First-principles data

According to PBE+D3(BJ), AuGaS$_{2}$ (R3m, no. 160) has a ΔH$_{f}$ of -0.31 eV per atom.